{"formula": "the aqueous cleavage of the Si-C bond of Si(OH)F2-CH2SiH3 (a cluster model of SiC or SiCO) by HF with H3O⁺", "case": "3 further explicit waters, etchant at 1 mol/L, its parts already together, associative path", "xc": "PBE0-D3(BJ)/SMD//B3LYP-D4", "remark": "this method missed its lab check; the change with temperature is unreliable", "log10 of the per-bond transition state theory rate in s⁻¹ at 80 °C with 1 M preformed etchant complex": -10.7}
{"formula": "HF/HCl-induced Si–O scission in Si(OSiH₃)₂(OH)-OH (a cluster mimicking SiO₂) in aqueous medium", "case": "3 extra explicit H2O, [preassociated etchant] = 1 M, associative mechanism", "xc": "ωB97M-V/C-PCM//B3LYP-D4", "remark": "this method missed its lab check; the change with temperature is unreliable", "log10 of the per-bond transition state theory rate in s⁻¹ at 80 °C with 1 M preformed etchant complex": 2.2}
{"formula": "the aqueous cleavage of the Si-N bond of SiF3-NHSiH3 (a cluster model of silicon nitride) by H3PO4 with H3O⁺", "case": "3 further explicit waters, etchant at 1 mol/L, its parts already together, associative path", "xc": "ωB97M-V/C-PCM//B3LYP-D4", "remark": "this method missed its lab check; the change with temperature is unreliable; ωB97M-V's Si-N barriers are far below those from measured etch rates", "log10 of the per-bond transition state theory rate in s⁻¹ at 80 °C with 1 M preformed etchant complex": 2.0, "log10 of the per-bond transition state theory rate in s⁻¹ at 160 °C with 1 M preformed etchant complex": 2.0}
{"formula": "acidic hydrolysis of Si(OH)₃-OSi(CH₃)₃ at the Si-O bond by H₃O⁺ in water (cluster model of a silylated oxide or low-k film)", "case": "3 extra explicit H2O, [etchant] = 1 M, associative pathway", "xc": "ωB97M-V/C-PCM//B3LYP-D4", "remark": "this method missed its lab check; the change with temperature is unreliable; probably too high, as the hydronium must stay beside the bond", "base-10 logarithm of the per-bond Eyring rate in s⁻¹ at 80 °C and an etchant concentration of 1 mol L⁻¹": -2.2, "base-10 logarithm of the per-bond Eyring rate in s⁻¹ at 160 °C and an etchant concentration of 1 mol L⁻¹": -1.4}
{"formula": "the aqueous cleavage of the Si-O bond of Si(CH3)2(OH)-OSiH3 (a cluster model of a low-k organosilicate) by F⁻ with NH4⁺", "case": "3 further explicit waters, etchant at 1 mol/L, its parts already together, associative path", "xc": "LC-ωPBE-D3(BJ)/SMD//B3LYP-D4", "remark": "this method missed its lab check; the change with temperature is unreliable", "log10 of the per-bond transition state theory rate in s⁻¹ at 80 °C with 1 M preformed etchant complex": -0.8}
{"formula": "Ge–Ge bond-breaking reaction of N(CH₃)₄⁺/OH⁻ with GeH(OH)₂-GeH₃, a cluster model for germanium, in water", "case": "3 extra explicit H2O, [preassociated etchant] = 1 M, associative mechanism", "xc": "PBE0-D3(BJ)/SMD//B3LYP-D4", "remark": "this method missed its lab check; the change with temperature is unreliable; ωB97M-V's barriers for Ge and SiGe are far above those from measured etch rates", "log10 of the per-bond transition state theory rate in s⁻¹ at 80 °C with 1 M preformed etchant complex": 1.9}
{"formula": "Mo-O bond breaking by H₃PO₄(aq) in MoO₃ modeled as a MoO₂(OH)-OMoO₂OH cluster", "case": "1 explicit waters added, 1 mol/L etchant, incoming group attaches to the metal first", "xc": "PBE0-D3(BJ)/SMD//B3LYP-D4", "remark": "this method missed its lab check; the change with temperature is unreliable; the metal has fewer neighbors than in many solids, so may react far more easily than its film; the metal may hold too few waters; ωB97M-V's barriers on metals are below measured ones; forms with a further bridge, which can be much lower, were left out", "base-10 logarithm of the per-bond Eyring rate in s⁻¹ at 80 °C and an etchant concentration of 1 mol L⁻¹": 9.2, "base-10 logarithm of the per-bond Eyring rate in s⁻¹ at 160 °C and an etchant concentration of 1 mol L⁻¹": 8.1}
{"formula": "neutral Al–N bond hydrolysis in Al(OH)₂(H₂O)–NHAl(OH)₂(H₂O) (AlN cluster model) in water", "case": "hydrolysis pathway, in pure water, 3 extra water molecules treated explicitly", "xc": "r2SCAN-D4/SMD//B3LYP-D4", "remark": "this method missed its lab check; the change with temperature is unreliable; the metal has fewer neighbors than in many solids, so may react far more easily than its film; the metal may hold too few waters; ωB97M-V's barriers on metals are below measured ones; forms with a further bridge, which can be much lower, were left out", "log10 of the reaction rate per bond in 1/s from the Eyring equation for pure water at 80 °C": 5.1, "log10 of the reaction rate per bond in 1/s from the Eyring equation for pure water at 160 °C": 5.8}
{"formula": "the aqueous cleavage of the Ge-Si bond of Ge(SiH3)2(OH)-SiH3 (a cluster model of SiGe) by F⁻ with NH4⁺", "case": "3 further explicit waters, etchant at 1 mol/L, its parts already together, direct path with no adduct", "xc": "PBE0-D3(BJ)/SMD//B3LYP-D4", "remark": "this method missed its lab check; the change with temperature is unreliable; rough, as its top isn't a saddle; ωB97M-V's barriers for Ge and SiGe are far above those from measured etch rates", "log10 of the per-bond transition state theory rate in s⁻¹ at 80 °C with 1 M preformed etchant complex": -10.5}
{"formula": "aqueous Si–N bond cleavage in Si(NH₂)₃-NH₂ (Si3N4 cluster model) by H2O with the assistance of H₃PO₄", "case": "3 extra explicit H2O, [etchant] = 1 M, associative pathway", "xc": "DLPNO-CCSD(T)/CBS//B3LYP-D4 plus ωB97M-V/SMD solvation", "remark": "this method missed its lab check; the change with temperature is unreliable; ωB97M-V's Si-N barriers are far below those from measured etch rates", "base-10 logarithm of the per-bond Eyring rate in s⁻¹ at 80 °C and an etchant concentration of 1 mol L⁻¹": 6.2, "base-10 logarithm of the per-bond Eyring rate in s⁻¹ at 160 °C and an etchant concentration of 1 mol L⁻¹": 7.5}
{"formula": "the aqueous oxidation of the Ge-Ge bond of GeH(GeH3)2-GeH3 (a cluster model of germanium) by ClO⁻", "case": "3 further explicit waters, etchant at 1 mol/L, one-step oxidation", "xc": "LC-ωPBE-D3(BJ)/SMD//B3LYP-D4", "remark": "this method missed its lab check; the change with temperature is unreliable; only the oxidant's O transfer was searched, and its Cl transfer may be much faster; ωB97M-V's barriers for Ge and SiGe are far above those from measured etch rates", "base-10 logarithm of the per-bond Eyring rate in s⁻¹ at 80 °C and an etchant concentration of 1 mol L⁻¹": -11.0}
{"formula": "Si-H bond cleavage in SiH(SiH₃)₂-H (Si cluster model) by aqueous HF", "case": "2 extra explicit H2O, [etchant] = 1 M, associative pathway", "xc": "PBE0-D3(BJ)/SMD//B3LYP-D4", "remark": "this method missed its lab check; the change with temperature is unreliable", "base-10 logarithm of the per-bond Eyring rate in s⁻¹ at 80 °C and an etchant concentration of 1 mol L⁻¹": -5.6}
{"formula": "cleavage of the Si-O bond of Si(OH)₂-O by HF with HCl in aqueous solution, ring Si(OH)₂O(SiH₂O) (cluster model of strained SiO₂)", "case": "3 extra explicit H2O, [preassociated etchant] = 1 M, associative mechanism", "xc": "PBE0-D3(BJ)/SMD//B3LYP-D4", "remark": "this method missed its lab check; the change with temperature is unreliable", "log10 of the per-bond transition state theory rate in s⁻¹ at 80 °C with 1 M preformed etchant complex": 7.0}
{"formula": "Ge–O bond cleavage in Ge(OH)₃-OSiH₃ (a cluster model of SiGe oxide) by aqueous OH⁻", "case": "2 extra explicit H2O, [etchant] = 1 M, associative pathway", "xc": "PBE0-D3(BJ)/SMD//B3LYP-D4", "remark": "this method missed its lab check; the change with temperature is unreliable", "base-10 logarithm of the per-bond Eyring rate in s⁻¹ at 80 °C and an etchant concentration of 1 mol L⁻¹": 6.9}
{"formula": "the aqueous cleavage of the Hf-O bond of HfF3-OHf(OH)3 (a cluster model of HfO2) by water", "case": "3 further explicit waters, in pure water, hydrolysis", "xc": "ωB97M-V/C-PCM//B3LYP-D4", "remark": "this method missed its lab check; the change with temperature is unreliable; the metal has fewer neighbors than in many solids, so may react far more easily than its film; the metal may hold too few waters; ωB97M-V's barriers on metals are below measured ones; forms with a further bridge, which can be much lower, were left out", "log10 of the reaction rate per bond in 1/s from the Eyring equation for pure water at 80 °C": 1.6, "log10 of the reaction rate per bond in 1/s from the Eyring equation for pure water at 160 °C": 3.8}
{"formula": "the aqueous cleavage of the Ti-O bond of Ti(OH)F2-OTi(OH)3 (a cluster model of TiO2) by HF with H3O⁺", "case": "3 further explicit waters, etchant at 1 mol/L, its parts already together, a path on which the metal first binds the new group", "xc": "r2SCAN-D4/SMD//B3LYP-D4", "remark": "this method missed its lab check; the change with temperature is unreliable; the metal has fewer neighbors than in many solids, so may react far more easily than its film; the metal may hold too few waters; ωB97M-V's barriers on metals are below measured ones; forms with a further bridge, which can be much lower, were left out", "log10 of the per-bond transition state theory rate in s⁻¹ at 80 °C with 1 M preformed etchant complex": 4.6}
{"formula": "reaction in which HO₂⁻ in water oxidizes the silicon–silicon bond of the Si model cluster SiH₂(SiH₃)-SiH₃", "case": "microsolvated by 2 additional H2O, c(etchant) = 1 mol/L, oxidation in multiple steps", "xc": "r2SCAN-D4/SMD//B3LYP-D4", "remark": "this method missed its lab check; the change with temperature is unreliable", "base-10 logarithm of the per-bond Eyring rate in s⁻¹ at 80 °C and an etchant concentration of 1 mol L⁻¹": 6.7}
{"formula": "OH⁻/N(CH₃)₄⁺ attack on the Si–N bond of Si(OSiH₃)₃–NHSiH₃ (SiON cluster model) in water", "case": "3 extra explicit H2O, [preassociated etchant] = 1 M, associative mechanism", "xc": "r2SCAN-D4/SMD//B3LYP-D4", "remark": "this method missed its lab check; the change with temperature is unreliable; ωB97M-V's Si-N barriers are far below those from measured etch rates", "log10 of the per-bond transition state theory rate in s⁻¹ at 80 °C with 1 M preformed etchant complex": 5.6}
{"formula": "oxidative attack of aqueous H₂O₂, together with HF, on the Ge–Si bond of the SiGe model cluster Ge(OH)₃-SiH₃", "case": "nonconcerted oxidation, 3 additional explicit H₂O, 1 M preformed etchant complex", "xc": "r2SCAN-D4/SMD//B3LYP-D4", "remark": "this method missed its lab check; the change with temperature is unreliable; ωB97M-V's barriers for Ge and SiGe are far above those from measured etch rates", "log10 of the per-bond transition state theory rate in s⁻¹ at 80 °C with 1 M preformed etchant complex": 6.0}
{"formula": "Hf-N scission by HF₂⁻ at an oxidized Hf nitride surface (aqueous, cluster model Hf(OH)₃-NHHf(OH)₃)", "case": "3 additional explicit waters, etchant concentration 1 mol/L, via initial coordination of the entering group to the metal", "xc": "r2SCAN-D4/SMD//B3LYP-D4", "remark": "this method missed its lab check; the change with temperature is unreliable; rough, as its top isn't a saddle; the metal has fewer neighbors than in many solids, so may react far more easily than its film; the metal may hold too few waters; ωB97M-V's barriers on metals are below measured ones; forms with a further bridge, which can be much lower, were left out", "base-10 logarithm of the per-bond Eyring rate in s⁻¹ at 80 °C and an etchant concentration of 1 mol L⁻¹": 4.1}
{"formula": "aqueous cleavage of the Si-N bond of Si(OSi(OH)3)(OH)2-NHSiH3 (a cluster model of nitride with silica on it) by HF with HCl", "case": "3 extra explicit H2O, [preassociated etchant] = 1 M, associative mechanism", "xc": "r2SCAN-D4/SMD//B3LYP-D4", "remark": "this method missed its lab check; the change with temperature is unreliable; ωB97M-V's Si-N barriers are far below those from measured etch rates", "log10 of the per-bond transition state theory rate in s⁻¹ at 80 °C with 1 M preformed etchant complex": 9.6}
{"formula": "Si-O hydrolysis step in acidic wet etching of SiO₂ (modeled by the SiF₃-OSiH₃ cluster) with aqueous H₃O⁺", "case": "4 extra explicit H2O, [etchant] = 1 M, associative pathway", "xc": "PBE0-D3(BJ)/SMD//B3LYP-D4", "remark": "this method missed its lab check; the change with temperature is unreliable; probably too high, as the hydronium must stay beside the bond", "base-10 logarithm of the per-bond Eyring rate in s⁻¹ at 80 °C and an etchant concentration of 1 mol L⁻¹": 3.3, "base-10 logarithm of the per-bond Eyring rate in s⁻¹ at 160 °C and an etchant concentration of 1 mol L⁻¹": 3.4}
{"formula": "aqueous cleavage of the Si-O bond of Si(SiH3)3-OH (a cluster model of silicon) by F⁻", "case": "3 extra explicit H2O, [etchant] = 1 M, associative pathway", "xc": "ωB97M-V/C-PCM//B3LYP-D4", "remark": "this method missed its lab check; rough, as its top isn't a saddle", "base-10 logarithm of the per-bond Eyring rate in s⁻¹ at 25 °C and an etchant concentration of 1 mol L⁻¹": -1.4}
{"formula": "the aqueous oxidation of the Ge-H bond of GeH(SiH3)2-H (a cluster model of SiGe) by peracetic acid with HF", "case": "3 further explicit waters, etchant at 1 mol/L, its parts already together, one-step oxidation", "xc": "r2SCAN-D4/SMD//B3LYP-D4", "remark": "this method missed its lab check; the change with temperature is unreliable; B3LYP-D4 and ωB97M-V disagree, so the saddle may be misplaced; ωB97M-V's barriers for Ge and SiGe are far above those from measured etch rates", "log10 of the per-bond transition state theory rate in s⁻¹ at 80 °C with 1 M preformed etchant complex": 1.8}
{"formula": "aqueous cleavage of the Si-C bond of SiF3-C≡CH (a cluster model of a low-k film, as made or after a plasma) by water", "case": "3 additional explicit water molecules, pure water, associative mechanism", "xc": "r2SCAN-D4/SMD//B3LYP-D4", "remark": "this method missed its lab check; the change with temperature is unreliable", "log10 of the reaction rate per bond in 1/s from the Eyring equation for pure water at 80 °C": 3.3, "log10 of the reaction rate per bond in 1/s from the Eyring equation for pure water at 160 °C": 3.7}
{"formula": "aqueous cleavage of the Si-N bond of Si(SiH3)2(NH2)-NHSiH3 (a cluster model of silicon-rich nitride) by water (helped by H3PO4)", "case": "3 extra explicit H2O, [etchant] = 1 M, associative pathway", "xc": "r2SCAN-D4/SMD//B3LYP-D4", "remark": "this method missed its lab check; the change with temperature is unreliable; probably overstates the barrier, as another protonated group would leave first; ωB97M-V's Si-N barriers are far below those from measured etch rates", "base-10 logarithm of the per-bond Eyring rate in s⁻¹ at 80 °C and an etchant concentration of 1 mol L⁻¹": 6.9, "base-10 logarithm of the per-bond Eyring rate in s⁻¹ at 160 °C and an etchant concentration of 1 mol L⁻¹": 7.9}
{"formula": "aqueous Zr–N bond cleavage by H2O in ZrF₃-NHZr(OH)₃ (oxidized Zr nitride surface cluster)", "case": "hydrolysis pathway, in pure water, 3 extra water molecules treated explicitly", "xc": "PBE0-D3(BJ)/SMD//B3LYP-D4", "remark": "this method missed its lab check; the change with temperature is unreliable; the metal has fewer neighbors than in many solids, so may react far more easily than its film; the metal may hold too few waters; ωB97M-V's barriers on metals are below measured ones; forms with a further bridge, which can be much lower, were left out", "log10 of the reaction rate per bond in 1/s from the Eyring equation for pure water at 80 °C": 5.1, "log10 of the reaction rate per bond in 1/s from the Eyring equation for pure water at 160 °C": 6.6}
{"formula": "the aqueous cleavage of the Ga-P bond of Ga(OH)2(H2O)-PH2 (a cluster model of GaP) by HF", "case": "3 further explicit waters, etchant at 1 mol/L, direct path with no adduct", "xc": "r2SCAN-D4/SMD//B3LYP-D4", "remark": "this method missed its lab check; the change with temperature is unreliable; the metal has fewer neighbors than in many solids, so may react far more easily than its film; the metal may hold too few waters; ωB97M-V's barriers on metals are below measured ones", "base-10 logarithm of the per-bond Eyring rate in s⁻¹ at 80 °C and an etchant concentration of 1 mol L⁻¹": 3.4}
{"formula": "Si–H bond-breaking reaction of the model silicon cluster Si(SiH₃)₃-H with water in the aqueous phase", "case": "etchant at 1 mol/L, no additional explicit waters, direct adduct-free path", "xc": "DLPNO-CCSD(T)/CBS//B3LYP-D4 plus ωB97M-V/SMD solvation", "remark": "this method missed its lab check; the change with temperature is unreliable", "log10 of the reaction rate per bond in 1/s from the Eyring equation for pure water at 80 °C": -18.0, "log10 of the reaction rate per bond in 1/s from the Eyring equation for pure water at 160 °C": -13.0}
{"formula": "OH⁻-mediated Ta–O bond scission in the Ta₂O₅ model cluster TaO(OH)₂-OTaO(OH)₂ in water", "case": "1 extra explicit H2O, etchant concentration 1 mol/L, hydrolytic mechanism", "xc": "LC-ωPBE-D3(BJ)/SMD//B3LYP-D4", "remark": "this method missed its lab check; the change with temperature is unreliable; the metal has fewer neighbors than in many solids, so may react far more easily than its film; the metal may hold too few waters; with so few waters the barrier may be far off; ωB97M-V's barriers on metals are below measured ones; forms with a further bridge, which can be much lower, were left out", "base-10 logarithm of the per-bond Eyring rate in s⁻¹ at 80 °C and an etchant concentration of 1 mol L⁻¹": 5.5}
{"formula": "Si-O bond cleavage of Si(OH)₃-OB(OH)₂ (borosilicate glass cluster) by two HF in aqueous solution", "case": "3 extra explicit H2O, [preassociated etchant] = 1 M, associative mechanism", "xc": "PBE0-D3(BJ)/SMD//B3LYP-D4", "remark": "this method missed its lab check; the change with temperature is unreliable", "log10 of the per-bond transition state theory rate in s⁻¹ at 80 °C with 1 M preformed etchant complex": 2.8}
{"formula": "the aqueous oxidation of the Si-H bond of Si(SiH3)3-H (a cluster model of silicon) by HO2⁻", "case": "1 further explicit water, etchant at 1 mol/L, multistep oxidation", "xc": "PBE0-D3(BJ)/SMD//B3LYP-D4", "remark": "this method missed its lab check; the change with temperature is unreliable; with so few waters the barrier may be far off", "base-10 logarithm of the per-bond Eyring rate in s⁻¹ at 80 °C and an etchant concentration of 1 mol L⁻¹": 1.5}